CoPtNi2Al4 (P4mm, no. 99) by PET-OMat-S (machine-learned potential) → mean atomic volume 12.6 Å³ per atom
BaSrTiRuO6 (F-43m) by r2SCAN+D3(BJ)-ATM → mean atomic volume 12.3 Å³ per atom
Li2PdI6 (P-31m, no. 162) by PET-OMAD-S+D3(BJ) (machine-learned potential) → mean atomic volume 28.1 Å³ per atom
ordered Ba0.75Sr0.25Po (Pm-3m, no. 221) by PET-MAD-S 1.6 (machine-learned potential) → mean atomic volume 44.3 Å³ per atom
Pd4Au3Al (I4/mmm, no. 139) by PBEsol → mean atomic volume 15.3 Å³ per atom
Hf5TiSi6 (C2, no. 5) by r2SCAN → mean atomic volume 16.6 Å³ per atom
Ti4Mn4Co4SnGe3 (P-43m, no. 215) by r2SCAN → mean atomic volume 12.4 Å³ per atom
Zr5NbPt2 (P-4m2, no. 115) by r2SCAN → mean atomic volume 19.6 Å³ per atom
Nb3Mo5 (Im-3m, no. 229) by PET-OMAD-S (machine-learned potential) → mean atomic volume 16.0 Å³ per atom
Mg5Se2S2Te (Cm, no. 8) by r2SCAN → mean atomic volume 20.4 Å³ per atom
Pd4S (P-421c) by PBEsol → mean atomic volume 14.4 Å³ per atom
KNaNb2O6 (P4/mmm, no. 123) by HSE06 → mean atomic volume 12.4 Å³ per atom